La2FeAlO6 (P4/mmm)
functional: MACE-MPA-0 (machine-learned potential)
bulk modulus: 176 GPa